Computed values

Within GGA-PBEsol, the (110) surface plane of B2 CoGa in No. 221 (6.1 Å thin film) is found to have an average DOS within approximately ±0.2 eV of the Fermi level of 1.016 states/eV per atom.
Within optB86b-vdW, a 2D slab of B<sub>2</sub>CTe in No. 160 (1-layer-thick film) is found to have an average DOS within approximately ±0.2 eV of the Fermi level of 0.191 states/eV per atom.
The (010) surface plane of TiRuO<sub>4</sub> in No. 65 (9.9 Å thin film) was studied in GGA-PBEsol, where its average DOS within approximately ±0.2 eV of the Fermi level equals 0.539 states/eV per atom, its spin polarisation of the electronic states near the Fermi level equals -17.12 % and its max. atomic spin moment m<sub>s</sub> equals 0.647 μB.
The (10-10) surface plane of NiAs-type PdSb (14.3 Å thin film) was studied in GGA-PBE (remark: doubtful), where its average DOS within approximately ±0.2 eV of the Fermi level equals 0.506 states/eV per atom.
Within GGA-PBE, a (10-10)-oriented film of AuCuSn<sub>2</sub> (roughly 8 Å in thickness, outermost Sn sites occupied by In) is found to have an average DOS within approximately ±0.2 eV of the Fermi level of 0.360 states/eV per atom.
The (11-20) surface plane of NiAgAl<sub>2</sub> in No. 160 (7.1 Å thin film) was studied in r²SCAN (remark: doubtful), where its average DOS within approximately ±0.2 eV of the Fermi level equals 0.670 states/eV per atom.
Within GGA-PBE, the (111) surface plane of fcc Ti (19.0 Å thin film) is found to have an average DOS within approximately ±0.2 eV of the Fermi level of 1.826 states/eV per atom.
Within PW91, theta-Al<sub>2</sub>Cu in No. 140 is found to have an average DOS within approximately ±0.2 eV of the Fermi level of 0.334 states/eV per atom.
Within GGA-PBE, the (010) surface plane of IrCu<sub>3</sub>Al<sub>5</sub> in No. 44 (13.0 Å thin film) (remark: doubtful: the k-mesh, or the interpolation on it, may be too coarse) is found to have an average DOS within approximately ±0.2 eV of the Fermi level of 0.334 states/eV per atom.
Within GGA-PBE, the (100) surface plane of TiGeSi in No. 43 (3.7 Å thin film) is found to have an average DOS within approximately ±0.2 eV of the Fermi level of 0.657 states/eV per atom.
Within GGA-PBE, the (11-20) surface plane of CdZn in No. 187 (5.8 Å thin film) is found to have an average DOS within approximately ±0.2 eV of the Fermi level of 0.453 states/eV per atom.
The (110) surface plane of Co<sub>3</sub>Pd<sub>2</sub> in No. 139 (7.4 Å thin film) was studied in GGA-PBEsol, where its average DOS within approximately ±0.2 eV of the Fermi level equals 1.075 states/eV per atom, its spin polarisation of the electronic states near the Fermi level equals -73.89 % and its max. atomic spin moment m<sub>s</sub> equals 2.048 μB.
The (001) surface plane of B1 ZrN (6.8 Å thin film) was studied in PBE+rVV10L, where its average DOS within approximately ±0.2 eV of the Fermi level equals 0.335 states/eV per atom.
NiZnInBi in No. 156 was studied in AM05, where its average DOS within approximately ±0.2 eV of the Fermi level equals 0.397 states/eV per atom and its average Fermi velocity equals 8.045 10⁵ m/s.
A (111)-oriented film of Ag<sub>3</sub>In (roughly 10 angstroms thick) was studied in GGA-PBE, where its average DOS within approximately ±0.2 eV of the Fermi level equals 0.419 states/eV per atom.
The (100) surface of ZrTi2O in Cmmm (4.7 Å film) was studied in GGA-PBE, where its average DOS within approximately ±0.2 eV of the Fermi level equals 1.344 states/eV per atom.
hcp La was studied in GGA-PBE, where its average DOS within approximately ±0.2 eV of the Fermi level equals 1.859 states/eV per atom and its average Fermi velocity equals 3.529 10⁵ m/s.
Within r2SCAN+rVV10, the (001) surface plane of CoWP in No. 62 (6.7 Å thin film) is found to have an average DOS within approximately ±0.2 eV of the Fermi level of 0.560 states/eV per atom.
Within BLYP, the (110) surface plane of Ru<sub>2</sub>Cu<sub>3</sub>Al<sub>5</sub> in No. 12 (15.9 Å thin film) is found to have an average DOS within approximately ±0.2 eV of the Fermi level of 0.397 states/eV per atom.
A (111) film of Pd (about 13 Å thick, with Pt for the outermost Pd) was studied in GGA-PBEsol, where its average DOS within approximately ±0.2 eV of the Fermi level equals 2.155 states/eV per atom.
A 2D slab of As in No. 64 (2L) was studied in PBEsol+D3(BJ), where its average DOS within approximately ±0.2 eV of the Fermi level equals 0.042 states/eV per atom.
Within WC, the (001) surface of rock-salt GeC in Fm-3m (19.5 Å film) is found to have an average DOS within approximately ±0.2 eV of the Fermi level of 0.389 states/eV per atom.
A (10-11)-oriented film of TiO (roughly 7 Å in thickness, outermost O sites occupied by Se) was studied in DFT-LDA, where its average DOS within approximately ±0.2 eV of the Fermi level equals 0.707 states/eV per atom.
Within GGA-PBEsol, the (001) surface plane of TiNiSi in No. 129 (18.6 Å thin film) is found to have an average DOS within approximately ±0.2 eV of the Fermi level of 0.549 states/eV per atom.